Computed values

formula & symmetry & case & functional & remark & result \\
\hline
H-covered Si(001)-2×1, with one As atom in the nearest like top site that isn't bonded to the site & - & reaction H* + H* → H2(g) (recombinative desorption) at the two atoms of one dimer (Si-H and Si-H), no H on As, 2.36 nm² surface cell & transition-state theory on RPBE//r2SCAN+rVV10 & r2SCAN+rVV10 missed its lab check on barriers & log10 of the rate constant of crossing the barrier in s⁻¹ (400 °C) -5.1; log10 of the rate constant of crossing the barrier in s⁻¹ (600 °C) -0.8; log10 of the rate constant of crossing the barrier in s⁻¹ (800 °C) 1.8; log10 of the rate constant of crossing the barrier in s⁻¹ (1000 °C) 3.7 \\
vanadium trialuminide (Al$_{3}$V) & #139 & vanadium self-interstitial, D0₂₂ phase & r2SCAN + transition-state theory with r2SCAN vibrations & this method missed its lab check on diffusion in compounds; a lower path may exist; uses lower magnetic states in which it wasn't relaxed & log10 of the defect's own diffusion coefficient in cm²/s at 300 °C (along c) -17.7 \\
zinc-blende AlP & F-43m & Zr on Al's site, charge +1, no free-carrier scattering, 1e20 defects/cm³ & r2SCAN + T-matrix and Boltzmann transport & this method missed its lab check on dopants that give free carriers; the defect's scattering is probably a little low & mean phonon-defect scattering rate from the force-constant change alone (1 THz) 0.23 ns⁻¹; mean phonon-defect scattering rate from the force-constant change alone (1.5 THz) 1.3 ns⁻¹; mean phonon-defect scattering rate from the force-constant change alone (2 THz) 5.2 ns⁻¹; mean phonon-defect scattering rate from the force-constant change alone (3 THz) 64 ns⁻¹; mean phonon-defect scattering rate from the force-constant change alone (4 THz) 100 ns⁻¹; mean phonon-defect scattering rate from the force-constant change alone (6 THz) 49 ns⁻¹ \\
Si on B's site in free-standing monolayer h-BN & - & - & HSE06 hybrid DFT & - & most stable charge with Fermi level in mid gap 0.00 e; highest stable charge 1 e; lowest stable charge -1 e \\
bare monoclinic HfO2(-111) & - & ordered monolayer of the sulfonic acid C18H38O3S (R-SO3H → RSO3* + H*, R = octadecyl, H* on a surface anion), 2.29 molecules per nm², 1 per cell & optB88-vdW on rev-vdW-DF2 geometries & this kind of calculation missed its lab check; such changes were mostly too negative & change in work function on coating (the step in the vacuum level, with no band bending) -1.31 eV \\
OH-terminated amorphous SiO$_{2}$ (4.1 OH nm⁻²) & - & reaction O-H* + Ru(tmm)(CO)3 → O-Ru(CO)3(tmm·H)* (Ru(tmm)(CO)3 = tricarbonyl(trimethylenemethane)ruthenium) at a full inhibitor layer of trimethoxy(propyl)silane (bound by Si(nPr)(OMe)3 + H* → SiC5H13O2* + CH4O; 2.8 per nm²), less one molecule per cell,, 1.45 nm² of surface per supercell & r2SCAN+rVV10 & not checked against measurements; an unconfirmed saddle; one patch of a glass that a learned potential made; the slab has a lower form & transition-state energy (relative to the separated reactants) 0.65 eV; activation barrier (from the adsorbed state) 1.49 eV; shift of the transition-state energy by the inhibitor (inhibited less uninhibited surface, each at its best site) 0.48 eV \\
the second transition state in the aqueous cleavage of the Si-N bond of Si(NH2)2(OH)-NHSiH3 (a cluster model of silicon nitride) by HF2⁻ with NH4⁺ & - & 3 further explicit waters, etchant at 1 mol/L, its parts already together, associative path; at this point: H transfer & B3LYP-D4/C-PCM & - & Si-N distance (bond to the leaving group) 1.726 Å; magnitude of the imaginary frequency 1028 cm-1 \\
LuRhGe & Pnma & r2SCAN structure, axes b < a < c & LAK & - & ballistic conductance per area (across the (001) plane) 0.257 ×10¹⁵ S/m²; ballistic conductance per area (across the (100) plane) 0.250 ×10¹⁵ S/m²; ballistic conductance per area (across the (010) plane) 0.360 ×10¹⁵ S/m²; ballistic conductance per area (across the (110) plane) 0.334 ×10¹⁵ S/m²; ballistic conductance per area (across the (101) plane) 0.277 ×10¹⁵ S/m²; ballistic conductance per area (across the (011) plane) 0.356 ×10¹⁵ S/m² \\
the aqueous equilibrium [Ti(OH)4(H2O)2] + C3H4O4 ⇌ [TiO(C3H2O4)(H2O)3] + 2 H2O & - & ligand, in any protonation state: malonate & ωB97M-V/SMD//B3LYP-D4 with 12 explicit outer waters & not checked against measurements, and ωB97M-V/SMD's mean absolute error on binding constants is 1.8 log units & log10 of the equilibrium constant at 25 °C 11.0; standard Gibbs energy of reaction at 25 °C -62.7 kJ/mol \\
molybdenum (Mo) & #229 & substitutional Ru & r2SCAN meta-GGA & - & relaxation volume (216-site supercell) -1.9 Å³; distance from the defect atom to the nearest Mo atom 2.75 Å; Bader charge of the Ru defect atom -0.86 e \\
AlCl3 adsorbed on a free monolayer of WS2 & - & coverage 0.72 per nm², intact & HSE06-D3//r2SCAN+rVV10 & not checked against measurements & adsorption energy (against half a free Al2Cl6 molecule) -0.37 eV \\
hafnium monosilicide (HfSi) & #62 & at stoichiometry & r2SCAN + transition-state theory with r2SCAN vibrations & this method missed its lab check on diffusion in compounds; a lower path may exist & Arrhenius activation energy at 300 °C of the net-transport (not tracer) diffusivity of Hf (along c) 6.09 eV; log10 of the net-transport (not tracer) diffusivity of Hf in cm²/s at 100 °C (along c) -82.2; log10 of the net-transport (not tracer) diffusivity of Hf in cm²/s at 300 °C (along c) -53.6; log10 of the net-transport (not tracer) diffusivity of Hf in cm²/s at 400 °C (along c) -45.6; prefactor of the net-transport (not tracer) diffusivity of Hf (along c) 0.9 cm²/s; activation volume of the net-transport (not tracer) diffusivity of Hf (along c) 1.60 atomic volumes \\
As substituting for Si at the Σ5 (210)[001] symmetric tilt grain boundary in fluorite NiSi2 & - & one solute atom per 1.30 nm² & r2SCAN meta-GGA & not checked against measurements & segregation energy from a substitutional site in bulk NiSi2 (negative if bound) (most stable site) -0.70 eV \\
α-quartz germanium dioxide & #152 & Mg at the Ge position & HSE06 hybrid DFT & this charge state isn't settled & distance from the Mg atom to its nearest neighbour, O (charge -1) 1.86 Å; displacement of the Mg atom from the lattice site (charge -1) 0.38 Å; distance from the Mg atom to its nearest neighbour, O (charge -2) 1.90 Å; displacement of the Mg atom from the lattice site (charge -2) 0.15 Å \\
I2* ⟶ 2 I* on TaSi$_{2}$(10$\bar{1}$2) with Si termination & - & - & harmonic transition-state theory on rev-vdW-DF2 & this method missed its lab check on barriers; the surface itself rearranges; the saddle is mainly another motion than the bond's breaking & log10 of the backward rate constant in s⁻¹ (300 °C, per site at unit coverages) -10.0 \\
Hf$_{0.5}$Zr$_{0.5}$O$_{2}$:Ca (Pca2₁, 6.25% cation-site substitution, 3.12% of O sites vacant for charge balance) & - & (001)-oriented film, ε = +2% (biaxial), one Hf$_{15}$Zr$_{15}$Ca$_{2}$O$_{62}$ special quasirandom structure, monodomain, x1 along the long cell axis, x3 along P referenced to fluorite & DFT-LDA & not checked against measurements & piezoelectric constant e33 -1.78 C/m²; piezoelectric constant e31 -1.57 C/m²; piezoelectric constant e32 -1.59 C/m²; piezoelectric constant e15 -0.32 C/m²; piezoelectric constant e24 0.51 C/m² \\